{"formula": "NbW3S5Se3", "sg": "P3m1", "case": "neutral W vacancy (site 3 of 3), 36-atom cell, from the pure elements", "xc": "r2SCAN+D3(BJ)", "E_f [eV]": 5.52}
{"formula": "TaPd9Ga2", "sg": "P4/mmm", "case": "neutral Pd-on-Ga antisite, 48-atom cell", "xc": "GGA-PBEsol", "density of states N(E) averaged over approximately E_F ± 0.4 eV [states/eV per atom]": 0.605}
{"formula": "ZrSn2S3Se3", "sg": "P3m1", "case": "Cl substituting for S (site 3 of 3), 1 in 12", "xc": "r²SCAN", "remark": "doubtful", "calculated largest eigenvalue gap in the neighborhood of the Fermi level [eV]": 0.658}
{"formula": "Fe8Sn(101)", "sg": "I4/mmm", "case": "12.9 Å film", "xc": "PET-OMat-S (machine-learned potential)", "surface energy [J m-2]": 2.01}
{"formula": "LuScTa2O8", "sg": "C2", "xc": "r²SCAN", "length of lattice vector a [Å]": 6.850, "unit cell dimension b [Å]": 10.72, "c [Å]": 4.993}
{"formula": "BaGa2Te4", "sg": "Cccm", "xc": "MACE-MPA-0 (machine-learned potential)", "K_0 [GPa]": 19}
{"formula": "Ba4GeBr4", "sg": "C2/m", "case": "neutral missing barium atom (next to 5 Br and 1 Ge), 27-atom cell, from the pure elements", "xc": "r²SCAN", "E_f [eV]": 2.48}
{"formula": "ZrCuAl", "sg": "P-6m2", "xc": "r²SCAN", "formation enthalpy [eV atom⁻¹]": -0.43}
{"formula": "MgAg2GeTe4(100)", "sg": "I-42m", "case": "6.3 Å film", "xc": "GGA-PBEsol", "surface energy [J m-2]": 0.20}
{"formula": "Li5ZnCu", "sg": "C2", "xc": "optPBE-vdW", "density of states N(E) averaged over approximately E_F ± 0.4 eV [states/eV per atom]": 0.375}
{"formula": "CaYNi2As2", "sg": "P63/mmc", "xc": "AM05", "density of states N(E) averaged over approximately E_F ± 0.4 eV [states/eV per atom]": 0.583}
{"formula": "CaMgPt2Al2(10-10)", "sg": "P-3m1", "case": "7.6 Å film", "xc": "GGA-PBEsol", "workfunction [eV]": 4.34}
{"formula": "V8N(100)", "sg": "P42/mnm", "case": "12.9 Å film", "xc": "r²SCAN", "surface energy [J m-2]": 2.94}
{"formula": "ordered CrSeCl0.5I0.5", "sg": "Pmm2", "case": "2D slab, 1 layer", "xc": "MS-B86bl", "net spin moment [μB/atom]": 1.00}
{"formula": "Rb2PdSSe", "sg": "Cmc21", "xc": "r²SCAN", "atomic volume [Å^3/atom]": 28.9}
{"formula": "MoReS3Te", "sg": "Pm", "xc": "HSEsol", "density of states N(E) averaged over approximately E_F ± 0.4 eV [states/eV per atom]": 0.311}
{"formula": "MoRu7(11-20)", "sg": "P-6m2", "case": "5.4 Å film", "xc": "r2SCAN+SOC", "remark": "doubtful: it includes the strain energy of another functional's geometry", "surface energy [J m-2]": 3.34}
{"formula": "Mg6MnGa2(10-10)", "sg": "P-62m", "case": "6.9 Å film", "xc": "MS1", "remark": "not the ground state", "density of states N(E) averaged over approximately E_F ± 0.2 eV [states/eV per atom]": 0.548, "spin polarization around the Fermi energy [%]": -22.19, "maximum atom-resolved spin moment [μB]": 4.083}
{"formula": "Ge3SeTe2(11-20)", "sg": "P3m1", "case": "6.1 Å film", "xc": "LDA", "E_vac − E_CBM [eV]": 4.58}
{"formula": "TiRu3P2", "sg": "Pmc21", "xc": "GGA-PBEsol", "density of states N(E) averaged over approximately E_F ± 0.4 eV [states/eV per atom]": 0.480, "shear modulus (VRH average) [GPa]": 97.06, "modulus of elasticity (Hill average) [GPa]": 258.5, "Poisson's ratio (Hill)": 0.332, "longitudinal acoustic velocity (polycrystalline average) [km/s]": 6.660, "shear sound speed (polycrystalline) [km/s]": 3.342}
{"formula": "ScMnGe(001)", "sg": "P4/nmm", "case": "13.4 Å film", "xc": "r²SCAN", "remark": "doubtful", "workfunction [eV]": 2.94}
{"formula": "PtAg8(001)", "sg": "I4/mmm", "case": "6.0 Å film", "xc": "PET-OMAD-S (machine-learned potential)", "surface energy [J m-2]": 1.26}
{"formula": "Y3ScO6", "sg": "R-3", "case": "silver replacing yttrium, 1 in 12", "xc": "GGA-PBEsol", "calculated largest eigenvalue gap in the neighborhood of the Fermi level [eV]": 3.173, "calculated E_LUMO − E_HOMO [eV]": 0.794}
{"formula": "Ni3PdAl4Pb4", "sg": "P-43m", "xc": "EAM (force field)", "maximum zone-centre phonon frequency ω_max of the modelled cell [cm-1]": 182.8, "alloy formation enthalpy from the F-43m parent compounds NiAlPb and PdAlPb [meV per atom]": 2.033}